| formula | space group | theory | mean imaginary dielectric constant ε₂ due to interband transitions at wavelengths of 800 to 2500 nm |
|---|---|---|---|
| Ag₂Au₆Ga | Immm | DFT-r2SCAN | 42 |